[HSE12s] HfTa2Co4Ge2Si2 (space group Immm) (remark: doubtful: it includes the strain energy of another functional's geometry): energy of mixing from Ta3Co4Ge2Si2 and Hf3Co4Ge2Si2 in the Immm structure = -5.084 meV/atom